Within RPBE ΔSCF on r2SCAN+rVV10 geometries, a surface Ir atom (bonded to 9 Ir, and to N of the adsorbate; 1.1 Å below the adsorbate-free surface's top heavy atom) beside intact adsorbed pyridine on O-covered Ir(111) (0.25 ML, fcc sites, 2×2) (surface coverage 0.98 nm⁻²) (remark: its lab check passed, but had no case like this; at best metastable, as a reacted form is lower) is found to have a core-level Ir 4f7/2 binding energy (from the Fermi level, calibrated to one measured line) of 60.51 eV and a core-level Ir 4f7/2 binding-energy shift (relative to the substrate's own line) of -0.30 eV.
The reaction Ru(tmm)(CO)3 → Ru(CO)3* + tmm* (Ru(tmm)(CO)3 = tricarbonyl(trimethylenemethane)ruthenium) on bare C54-phase TiSi<sub>2</sub>(001) (supercell area of 1.57 nm²) was studied in r2SCAN+rVV10 (remark: this method missed its lab check on barriers; from a constrained structure, not a true saddle; the slab has a lower form), where its activation barrier (from the adsorbed state) equals 0.27 eV and its transition-state energy (relative to the separated reactants) equals -2.71 eV.